Ba2Cu3O4Cl2 (space group #139); HSEsol; calculated direct gap E_g^dir: 3.14 eV